Compound & Space group & observed & Theory & Remark & Result \\
\hline
monoclinic CuNi$_{2}$O$_{3}$ & C2/c & - & r2SCAN+U & - & ΔE$_{f}$ -1.06 eV/atom \\
hexagonal Ti$_{4}$CdB$_{6}$ & P$\bar{6}$m2 & - & r2SCAN & - & calculated band gap E$_{g}$ 0.00 eV \\
hexagonal Ca$_{5}$As$_{3}$ & P6$_{3}$/mcm & density 3.42 g/cm³ (Mn5Si3 type, X-ray density, X-ray diffraction) & r2SCAN+rVV10 & - & ρ$_{calc}$ 3.40 g cm⁻³; energy relative to competing phases -29 meV atom⁻¹; atomisation energy per atom 3.86 eV/atom; electronic density of states at the Fermi level N(E$_{F}$) 0.06 per eV per atom \\
NiFeVO4 & Imma & NiFeVO4 (spinel, Fd-3m): saturation moment per atom 0.1 μB (0 K) & r2SCAN+U & the magnetic order is undecided & magnetic moment 0.71 μB per atom \\